Simulation summary

1. NbS$_3$SeW (Pm, monoclinic): r2SCAN+rVV10 field gradient Vzz (Se) -11.2 ×10²¹ V/m², field gradient's asymmetry (Se) 0.57
2. Ga$_2$MgMnO$_6$ (R3, rhombohedral): r2SCAN+U field gradient Vzz (Mg) 0.60 ×10²¹ V/m², field gradient's asymmetry (Mg) 0.00, quadrupole coupling size (Mg) 2.90 MHz, highest NQR line (Mg) 0.871 MHz, field gradient Vzz (Mn) 0.20 ×10²¹ V/m², field gradient's asymmetry (Mn) 0.13
3. Ca2InSbAs (P21/m): r2SCAN+rVV10 field gradient Vzz (In) -4.94 ×10²¹ V/m², field gradient's asymmetry (In) 0.42, quadrupole coupling size (In) 92.1 MHz, highest NQR line (In) 15.1 MHz, field gradient Vzz (Sb) -30.3 ×10²¹ V/m², field gradient's asymmetry (Sb) 0.53
4. VPd6Cu5 (Cmmm): r2SCAN field gradient Vzz (V) -1.19 ×10²¹ V/m², field gradient's asymmetry (V) 0.70, quadrupole coupling size (V) 1.50 MHz, highest NQR line (V) 0.304 MHz
5. Ca2Ag3AlGe4 (P-4m2): r2SCAN field gradient Vzz (Ca) 1.20 ×10²¹ V/m², field gradient's asymmetry (Ca) 0.17, quadrupole coupling size (Ca) 1.18 MHz, highest NQR line (Ca) 0.252 MHz, field gradient Vzz (Al) -1.01 ×10²¹ V/m², field gradient's asymmetry (Al) 0.00
6. Ga$_3$MgY$_4$ (P4/mmm, tetragonal): r2SCAN field gradient Vzz (Y) -0.58 ×10²¹ V/m², field gradient's asymmetry (Y) 0.29, field gradient Vzz (Mg) 0.36 ×10²¹ V/m², field gradient's asymmetry (Mg) 0.00, quadrupole coupling size (Mg) 1.76 MHz, highest NQR line (Mg) 0.527 MHz
7. Co$_4$InNb (F-43m, cubic): r2SCAN field gradient Vzz (Nb) 0.00 ×10²¹ V/m², field gradient Vzz (Co) -4.85 ×10²¹ V/m², field gradient's asymmetry (Co) 0.00, quadrupole coupling size (Co) 49.3 MHz, highest NQR line (Co) 10.6 MHz, field gradient Vzz (In) 0.00 ×10²¹ V/m²
8. AlGaHgS$_2$Se$_2$ (C2, monoclinic): r2SCAN+rVV10 field gradient Vzz (Ga) 1.74 ×10²¹ V/m², field gradient's asymmetry (Ga) 0.72, quadrupole coupling size (Ga) 7.20 MHz, highest NQR line (Ga) 3.90 MHz, field gradient Vzz (Al) -0.72 ×10²¹ V/m², field gradient's asymmetry (Al) 0.97
9. BaCu$_3$Ga$_2$ (Cmcm, orthorhombic): r2SCAN field gradient Vzz (Ba) -9.84 ×10²¹ V/m², field gradient's asymmetry (Ba) 0.25, quadrupole coupling size (Ba) 56.1 MHz, highest NQR line (Ba) 28.4 MHz, field gradient Vzz (Ga) 3.52 ×10²¹ V/m², field gradient's asymmetry (Ga) 0.90
10. FMnPSr (P4/nmm, tetragonal): r2SCAN field gradient Vzz (Sr) 0.29 ×10²¹ V/m², field gradient's asymmetry (Sr) 0.00, quadrupole coupling size (Sr) 2.14 MHz, highest NQR line (Sr) 0.357 MHz, field gradient Vzz (Mn) 2.73 ×10²¹ V/m², field gradient's asymmetry (Mn) 0.00
11. CePdSn (Pnma, orthorhombic): r2SCAN field gradient Vzz (Pd) 6.24 ×10²¹ V/m², field gradient's asymmetry (Pd) 0.36, quadrupole coupling size (Pd) 99.5 MHz, highest NQR line (Pd) 29.2 MHz, field gradient Vzz (Sn) 9.57 ×10²¹ V/m², field gradient's asymmetry (Sn) 0.05
12. Ba$_2$CuF$_{14}$Mn$_2$Zn (C2/c, monoclinic): r2SCAN+U field gradient Vzz (Ba) 4.00 ×10²¹ V/m², field gradient's asymmetry (Ba) 0.31, quadrupole coupling size (Ba) 22.8 MHz, highest NQR line (Ba) 11.6 MHz, field gradient Vzz (Cu) -22.1 ×10²¹ V/m², field gradient's asymmetry (Cu) 0.28
13. Ta3VMn4 (P4/mmm): r2SCAN field gradient Vzz (V) -0.47 ×10²¹ V/m², field gradient's asymmetry (V) 0.00, quadrupole coupling size (V) 0.588 MHz, highest NQR line (V) 0.126 MHz
14. C12H18BrN4O3Re (P-1): r2SCAN+rVV10 field gradient Vzz (Re) -4.61 ×10²¹ V/m², field gradient's asymmetry (Re) 0.87, quadrupole coupling size (Re) 216 MHz, highest NQR line (Re) 58.4 MHz, field gradient Vzz (Br) 4.87 ×10²¹ V/m², field gradient's asymmetry (Br) 0.73
15. F$_6$MgNi (R-3m, rhombohedral): r2SCAN+U+rVV10 field gradient Vzz (Mg) -1.74 ×10²¹ V/m², field gradient's asymmetry (Mg) 0.00, quadrupole coupling size (Mg) 8.35 MHz, highest NQR line (Mg) 2.51 MHz, field gradient Vzz (Ni) 2.17 ×10²¹ V/m², field gradient's asymmetry (Ni) 0.00
16. CLi$_2$O$_7$PTl (P2$_1$/m, monoclinic): r2SCAN field gradient Vzz (Li) 0.152 ×10²¹ V/m², field gradient's asymmetry (Li) 0.53, quadrupole coupling size (Li) 0.147 MHz, highest NQR line (Li) 0.077 MHz, field gradient Vzz (Tl) 15.7 ×10²¹ V/m², field gradient's asymmetry (Tl) 0.55
17. Cl$_6$InNaTl$_2$ (I4/m, tetragonal): r2SCAN+rVV10 field gradient Vzz (In) 1.52 ×10²¹ V/m², field gradient's asymmetry (In) 0.00, quadrupole coupling size (In) 28.4 MHz, highest NQR line (In) 4.73 MHz
18. BaF$_7$Sb (P-1, triclinic): r2SCAN field gradient Vzz (Ba) -10.7 ×10²¹ V/m², field gradient's asymmetry (Ba) 0.89, quadrupole coupling size (Ba) 61.2 MHz, highest NQR line (Ba) 34.4 MHz, field gradient Vzz (Sb) -1.13 ×10²¹ V/m², field gradient's asymmetry (Sb) 0.62
19. Ge$_2$IrPd (Pmn2$_1$, orthorhombic): r2SCAN field gradient Vzz (Pd) 5.43 ×10²¹ V/m², field gradient's asymmetry (Pd) 0.64, quadrupole coupling size (Pd) 86.7 MHz, highest NQR line (Pd) 24.3 MHz
20. Cs6Ho21Te34Cl (C2/m): r2SCAN+rVV10 field gradient Vzz (Cl) -0.058 ×10²¹ V/m², field gradient's asymmetry (Cl) 0.12, quadrupole coupling size (Cl) 0.114 MHz, highest NQR line (Cl) 0.057 MHz
21. GeO$_6$RuSr (P-31c, trigonal): r2SCAN field gradient Vzz (Sr) -5.01 ×10²¹ V/m², field gradient's asymmetry (Sr) 0.99, quadrupole coupling size (Sr) 37.0 MHz, highest NQR line (Sr) 5.65 MHz, field gradient Vzz (Ge) 6.55 ×10²¹ V/m², field gradient's asymmetry (Ge) 0.88
22. CuKSe$_2$TeZr (Cmcm, orthorhombic): r2SCAN+rVV10 field gradient Vzz (K) -0.67 ×10²¹ V/m², field gradient's asymmetry (K) 0.56, quadrupole coupling size (K) 0.973 MHz, highest NQR line (K) 0.511 MHz, field gradient Vzz (Cu) -0.72 ×10²¹ V/m², field gradient's asymmetry (Cu) 0.45
23. FeN$_4$Pu$_2$Sr (Cmcm, orthorhombic): r2SCAN field gradient Vzz (Sr) -3.14 ×10²¹ V/m², field gradient's asymmetry (Sr) 0.27, quadrupole coupling size (Sr) 23.1 MHz, highest NQR line (Sr) 3.84 MHz, field gradient Vzz (Fe) 9.27 ×10²¹ V/m², field gradient's asymmetry (Fe) 0.75
24. O$_4$SiV$_2$ (Pnma, orthorhombic): r2SCAN+U field gradient Vzz (Si) -1.80 ×10²¹ V/m², field gradient's asymmetry (Si) 0.53